First-principles data

r²SCAN ΔSCF on HSE06 geometries gives a Ge atom (bonded to 1 O at 1.78 Å and 3 Ge at 2.43 to 2.44 Å; 2.4 Å from the defect's centre; 0.8 Å into the Ge from the interface) at a Ge dangling bond (backed by two O and one Ge) (charge +1; 0.2 Å into the amorphous GeO2 from the interface) in a stack of GeO2/Ge(001) stack (structure 2) (remark: atoms' shifts narrowly missed their lab check; one small model of the interface) a core-level Ge 2p binding-energy shift (relative to the same atom without the defect) of 0.57 eV.
r²SCAN ΔSCF predicts that a pair made of an As substitutional and an As substitutional in diamond-cubic germanium (at the measured lattice, charge 0, atom: Ge with 3 Ge at 2.44 to 2.46 Å and 1 As at 2.47 Å, 2.5 Å from the defect) (remark: such values missed their lab check; one k-point can split like atoms by about 0.3 eV) has a core-level Ge 2p binding-energy shift (relative to the perfect crystal) of 0.13 eV, an initial-state part of the Ge 2p shift (relative to the perfect crystal) of 0.12 eV and a final-state (screening) part of the Ge 2p shift (relative to the perfect crystal) of 0.01 eV.